| Formula | Case | Functional | Remark | Result |
|---|---|---|---|---|
| the aqueous oxidation of the Si-Si bond of SiH(OH)-Si on an edge of a ten-atom cage cut from silicon and capped with H, as on a (100) face (a cluster model of silicon) by H2SO5 | 3 further explicit waters, etchant at 1 mol/L, its parts already together, an alternative to the lowest path found, one-step oxidation | r2SCAN-D4/SMD//B3LYP-D4 | this method missed its lab check | effective activation Gibbs energy at 25 °C (maximum rise above the lowest preceding minimum, reactants included) 67.2 kJ mol⁻¹ |
| Si-N bond breaking by H2PO4⁻(aq) in SiCN modeled as a Si(CH2SiH3)(OH)2-NHSiH3 cluster | 3 further explicit waters, etchant at 1 mol/L, associative path | ωB97M-V/C-PCM//B3LYP-D4 | this method missed its lab check; ωB97M-V's Si-N barriers are far below those from measured etch rates | effective activation Gibbs energy at 25 °C (maximum rise above the lowest preceding minimum, reactants included) 69.2 kJ mol⁻¹; decadic logarithm of the Eyring–Polanyi rate per bond in s⁻¹ at 25 °C with etchant at 1 mol dm⁻³ 0.7 |
| rupture of the Hf–O linkage of Hf(OSiH3)2(OH)–OSiH3 (a molecular model of hafnium silicate) on reaction with HF in water | 3 further explicit waters, etchant at 1 mol/L, a path on which the metal first binds the new group | ωB97M-V/C-PCM//B3LYP-D4 | this method missed its lab check; the metal has fewer neighbors than in many solids, so may react far more easily than its film; the metal may hold too few waters; ωB97M-V's barriers on metals are below measured ones; forms with a further bridge, which can be much lower, were left out | effective activation Gibbs energy at 25 °C (maximum rise above the lowest preceding minimum, reactants included) 62.1 kJ mol⁻¹; decadic logarithm of the Eyring–Polanyi rate per bond in s⁻¹ at 25 °C with etchant at 1 mol dm⁻³ 1.9 |
| wet-etch cleavage of the Si–O linkage of the Si cluster SiH(SiH3)2–OH by water in aqueous medium | 3 further explicit waters, in pure water, associative path | DLPNO-CCSD(T)/CBS//B3LYP-D4 plus ωB97M-V/SMD solvation | this method missed its lab check | effective activation Gibbs energy at 25 °C (maximum rise above the lowest preceding minimum, reactants included) 106.8 kJ mol⁻¹; log₁₀(k_TST/s⁻¹) per bond (pure H₂O, 25 °C) -5.9 |
| aqueous cleavage of the Si-Si bond of SiF-Si at a corner of a ten-atom cage cut from silicon and capped with H, as on a (111) face (a cluster model of silicon) by HF with H3O⁺ | 3 further explicit waters, etchant at 1 mol/L, its parts already together, associative path | ωB97M-V/C-PCM//B3LYP-D4 | this method missed its lab check | effective activation Gibbs energy at 25 °C (maximum rise above the lowest preceding minimum, reactants included) 145.9 kJ mol⁻¹; log10(k_Eyring/s⁻¹) per bond at 25 °C with 1 mol/L pre-associated etchant -12.8 |
| Si–F cleavage reaction of Si(OH)3-F with OH⁻ in water | 6 further explicit waters, etchant at 1 mol/L, associative path | ωB97M-V/SMD//B3LYP-D4 | this method missed its lab check | effective activation Gibbs energy at 25 °C (maximum rise above the lowest preceding minimum, reactants included) 58.7 kJ mol⁻¹; decadic logarithm of the Eyring–Polanyi rate per bond in s⁻¹ at 25 °C with etchant at 1 mol dm⁻³ 2.5; log10 of the dilute-limit bimolecular TST rate constant per bond in M⁻¹ s⁻¹ at 25 °C 8.2 |
| Si-O hydrolysis of SiF3-OSn(OH)3(aq) by H2O (Sn silicate cluster) | 3 further explicit waters, in pure water, associative path | ωB97M-V/C-PCM//B3LYP-D4 | this method missed its lab check; the metal has fewer neighbors than in many solids, so may react far more easily than its film; the metal may hold too few waters; forms with a further bridge, which can be much lower, were left out | effective activation Gibbs energy at 25 °C (maximum rise above the lowest preceding minimum, reactants included) 47.5 kJ mol⁻¹; log₁₀(k_TST/s⁻¹) per bond (pure H₂O, 25 °C) 4.5 |
| water attack on cluster-modeled SiO2 (SiF3-OSi(OH)3) with Si-O bond rupture in aqueous solution | no further explicit waters, etchant at 1 mol/L, associative path | r2SCAN-D4/SMD//B3LYP-D4 | this method missed its lab check | effective activation Gibbs energy at 25 °C (maximum rise above the lowest preceding minimum, reactants included) 107.3 kJ mol⁻¹; log₁₀(k_TST/s⁻¹) per bond (pure H₂O, 25 °C) -6.0 |